Calculations on the etch step (*Ge)(*Si)SiCl2 + Cl2(g) → (*Si)SiCl3 + *GeCl (Cl2 breaking the Si-Ge back bond; once the site has reacted with 1 Cl2; Ge in place of one of the site's Si neighbours) on Si(100)(2×1)-Cl, one Cl atop each dimer atom (A = 1.18 nm² per surface cell) with r²SCAN+rVV10 (remark: includes the strain of a crowded layer) yield a Si-Cl separation at the saddle point (bond formed in the reaction) of 4.51 Å, a Ge-Cl separation at the saddle point (bond formed in the reaction) of 3.05 Å, a Cl-Cl interatomic distance at the saddle point, a bond the reaction breaks of 2.05 Å, an interatomic Si-Ge distance in the activated complex (bond cleaved by the reaction) of 2.60 Å and a lower bound on the magnitude of the transition-state imaginary frequency of 51 cm-1. Calculations on a rearranged form of α-cristobalite SiO2(101) with NH2, after replacing 2.5 NH2 per nm² by Cl (A = 1.63 nm² per surface cell) with r²SCAN+rVV10 (remark: the surface is metastable, as it has a lower form) yield a ⟨q_Bader⟩, added Cl, CN_Si = 1 of -0.79 e and a mean Cl-Si bond length for added Cl bonded to 1 Si of 2.038 Å. With HSE06-D3(BJ)//r²SCAN+rVV10, we obtain for the reaction O-H* + Ru(tmm)(CO)3 → O-Ru(CO)3(tmm·H)* (Ru(tmm)(CO)3 = tricarbonyl(trimethylenemethane)ruthenium) at a full inhibitor layer of (dimethylamino)trimethylsilane (bound by SiMe3(NMe2) + H* → SiC3H9* + C2H7N; 2.7 per nm²) on OH-terminated a-WO₃ (4.1 OH/nm²) as a model for tungsten native oxide (slab cell with a surface area of 1.46 nm²) (remark: not checked against measurements; one patch of a glass that a learned potential made) an E(adsorbed products) − E(separated reactants) of 2.45 eV. Calculations on Au_5 on monolayer h-BN (lowest-energy structure found, unreacted with the surface) with rev-vdW-DF2 (remark: the same calculation in r2SCAN+rVV10 missed its lab check) yield an energy gain per atom on clustering of isolated adatoms (positive if clustering is favorable) of 1.51 eV, an adatom detachment energy (one atom, final state an isolated adatom) of 1.52 eV, an E_form per atom (vs. bulk metal) of 1.48 eV, an energy released per atom on forming the adsorbed cluster from free gas-phase atoms (positive if exothermic) of 1.89 eV and a splitting energy into 3-atom + 2-atom adsorbed clusters of 1.42 eV. Calculations on a double Se vacancy on adjacent sites of the same plane in free-standing monolayer 1T-PtSe₂ with r²SCAN+rVV10 (remark: such values missed their lab check) yield a transition level ε(1-/2-) measured from the VBM of 2.17 eV, a transition level ε(1-/2-) measured down from the CBM of -0.60 eV and a position of the -1/-2 defect transition level relative to E_vac of -3.78 eV. With optB88-vdW//rev-vdW-DF2, we obtain for NH-precovered Ru(0001) (5.9 NH per nm²) with adsorbed NH₂ (lateral cell area: 1.02 nm²) (remark: the same calculation in rev-vdW-DF2 missed its lab check on clean surfaces; the layer rearranges into a lower form than its reference) a formation energy relative to NH₃(g) and H₂(g) of -0.55 eV and a change in adsorption energy relative to the clean surface (positive = weaker binding) of 0.18 eV. With r²SCAN on r²SCAN+rVV10 geometries, we obtain for a C atom (bonded to 3 C and La; one of 3 alike) of gaseous tris(isopropylcyclopentadienyl)lanthanum (La(iPrCp)3) (isolated molecular species) a net Bader charge of the carbon atom in the ground state of -0.12 e, a Bader atomic charge q(C) in the core-hole final state, hole charge counted of -1.25 e and a range of initial-state C 1s core-level shifts among like atoms (max − min) of 0.05 eV. Calculations on Y on Al's site paired with one Al vacancy in Al2Y (Fd-3m) with DFT-r2SCAN (remark: not checked against measurements) yield a binding energy of the complex (Al vacancy and Y on Al's site, positive = bound) of 0.57 eV. With DFT-r2SCAN, we obtain for a Zn atom (bonded to 4 O; 3.23 Å from the defect) at interstitial H (charge -1; as H on metal; nearest metals Zn at 1.6 Å, In at 2.0 Å, Zn at 3.0 Å, Ga at 3.1 Å and Zn at 3.2 Å) in amorphous indium gallium zinc oxide with an atomic ratio of In:Ga:Zn = 5:1:6 (remark: such values missed their lab check; a learned potential made the glass; usually not the lowest form at this charge) a C_Q(⁶⁷Zn) of -22.5 MHz and an electric field gradient asymmetry parameter of 0.54. With HSE06-D3(BJ)//r²SCAN+rVV10, we obtain for the ligand transfer F* + Al(CH3)3 → CH3* + AlF(CH3)2, which hands CH3 to a top Ga atom (originally bonded to 5 F) on GaF3(01-12) at its fivefold site (2.01 nm² cell) (remark: not checked against measurements; a ligand has nearly transferred in the adsorbed state) a ΔE_ads before reaction (negative if bound) of -2.38 eV. Calculations on an In atom (bonded to 5 O; 3.71 Å from the defect) at an O vacancy holding one H (charge +1; as H on metal; the missing O was bonded to 4 In; nearest metals In at 2.1 Å, In at 2.1 Å, In at 2.4 Å, In at 2.5 Å and In at 3.6 Å) in amorphous In-Zn oxide (In:Zn = 1:1) with DFT-r2SCAN (remark: not checked against measurements; a learned potential made the glass; without the cell's charged background, about 0.2 eV higher per unit of positive charge; with the core hole its sign may differ) yield an initial-state In 1s core-level shift (CLS) from the mean In binding energy in the defect-free film of -0.12 eV and an initial-state In 1s core-level binding energy shift relative to the same atom in the defect-free structure of 0.03 eV. Calculations on wurtzite AlN co-doped with In (8.33% of cation sites) and Lu (8.33% of cation sites) (cell and ions relaxed to zero stress, single Al₄₀In₄Lu₄N₄₈ SQS cell) with DFT-HSE06 (remark: this method missed its lab check) yield a computed electronic band gap (counting any defect levels) of 4.50 eV. With r²SCAN on HSE06 geometries, we obtain for the Oᵢ-Hᵢ associate in β-Si₃N₄ (charge 0, spin 1/2, about C1 symmetry, nucleus: Si with 4 N at 1.72 to 1.76 Å, 2.82 Å from the atom with the most spin) (remark: this charge is never the stable one) a local spin population from Voronoi analysis of 0.001 electrons. With TASK on r²SCAN geometries, we obtain for 3C-SiC (F-43m) with Bi on 3.7% of the Si sites (1.8×10²¹ cm⁻³) (periodic array of neutral dopants, at the undoped r2SCAN lattice, no spin-orbit coupling) (remark: not checked against measurements) an EF − EC of 0.742 eV. Calculations on the Hᵢ-N(Ge) associate in alpha-Ge (lowest-energy configuration for each charge state) with DD-r²SCAN (remark: unreliable, as a carrier is only weakly bound) yield a rate of change of the formation energy with equibiaxial tensile strain in (001), charge -1, Fermi level at the top of the valence band of 31 meV/%, a dE_f/dε for uniaxial stress ∥ [110] (ε > 0 in tension, q = -1, EF = E_VBM, min. over orientations) of -21 meV/% and a max. dE_f/dε over orientations (uniaxial stress ∥ [110], tensile ε > 0, q = -1, EF = E_VBM) of 52 meV/%. With CCSD(T)//ωB97X-D3(BJ), we obtain for gas-phase TiF₂(OH) fragmenting into TiF(OH) and atomic fluorine (remark: not checked against measurements) a 0 K bond dissociation energy of 6.49 eV. Calculations on COH adsorbed on Cu(111) with rev-vdW-DF2 (remark: this method missed its lab check) yield a formation energy relative to CH₄(g), H₂O(g) and H₂(g) of 2.81 eV. With r²SCAN-D4/SMD//B3LYP-D4 with 12 explicit outer waters, we obtain for the reaction [Pt(H₂O)₄]²⁺ + C₂H₃N₃ ⇌ [Pt(C₂H₃N₃)(H₂O)₃]²⁺ + H₂O in aqueous solution (ligand, in any protonation state: 1,2,4-triazole) (remark: the same calculation in ωB97M-V/SMD missed its lab check; the method's mean absolute error on like measurements is 1.9 log units) a log10 of the stability constant at 25 °C of 11.6. Calculations on HBr adsorbed on the clean W(110) surface (coverage 0.88 per nm², reacted: split into Br (on W) and H (on W), 1 Br-H bond opened) with rev-vdW-DF2 (remark: the same calculation in r2SCAN+rVV10 missed its lab check; other products may be lower) yield a reactive adsorption energy E_ads vs. gas-phase adsorbate (more negative = stronger binding) of -2.94 eV. With transition-state theory on r²SCAN+rVV10, we obtain for the reaction Si-O + NH3 → Si-NH2 + H-O of one molecule with one Si-O bond in carbon-doped oxide (SiCOH) with two CH3 for every three Si (amorphous Si₂₇C₁₈O₄₅H₅₄ model) (representative scissile bond of 1.61 Å, attacked Si center 4-fold coordinated by O, departing O 2-fold by Si with a bond angle of 145°) (remark: not checked against measurements; the glass is a bond-switching model; may be several orders of magnitude too high; no tunnelling or back reaction) a decadic logarithm of the rate coefficient in s⁻¹ for a molecule in the site neighbouring the bond at 25 °C of -21.2 and a reaction rate per bond at 25 °C in equilibrium with a gas reservoir at 1 bar (log10 of the value in s⁻¹) of -21.8. With LAK + defect scattering theory, we obtain for off-center C_Mo in Al₈Mo₃ (C2/m) (2a sublattice of Mo, cell setting with β = 101°) (remark: not checked against measurements; only the initial slope, as a whole at.% may add far less; another form has nearly the same energy; may not be converged with the cell's size) a direction-averaged residual resistivity per atomic percent in the dilute limit of 4730 μΩ cm per at.%. Calculations on H₃O⁺-mediated hydrolysis of the Si–O bond of the SiO_xN_y model cluster Si(NHSiH₃)₂(OH)-OSiH₃ in water (3 added explicit waters, c(etchant) = 1 mol/L, along the associative path) with LC-ωPBE-D3(BJ)/SMD//B3LYP-D4 (remark: this method missed its lab check) yield a ΔG‡ at 25 °C (maximum rise in G from the reactants or any prior minimum) of 59.6 kJ mol⁻¹ and a log10(k_Eyring/s⁻¹) per bond at 25 °C with 1 mol/L etchant of 2.4. Calculations on a Co(P) center in MoP (P6̄m2) (rich limits from the elemental reference phases or the onset of spontaneous vacancy formation, neglecting secondary compound phases) with RPBE on r²SCAN geometries (remark: not checked against measurements) yield a dissolution energy of Co from bulk Co (Mo-rich) of 1.65 eV and a dissolution energy of Co from bulk Co (P-rich) of 2.90 eV. With r²SCAN+rVV10, we obtain for a free-standing (101) slab of polar orthorhombic (Pca21) ZrO₂ with 8 cation layers (polar axis along c, 3 NH₃ adsorbed on each surface per 37 Å² cell) (remark: not checked against measurements; it may have no barrier to the lower form; only metastable) a polar displacement in the middle of the film as a fraction of the bulk value, along the bulk displacement direction of 32 %, a modulus of the in-plane polar displacement uIP (cations relative to anions, slab centre) of 0.100 Å and a mid-slab polar offset of cations from anions in the direction of the positive surface of 0.033 Å.